First-principles data

crystal	theory	remark	E_m of the Cl–vacancy complex on Ag sites [eV]	migration barrier of the Cl interstitial or interstitialcy [eV]
Cl lattice diffusion in face-centred cubic Ag	RPBE	the same calculation in r2SCAN missed its lab check	0.65	0.20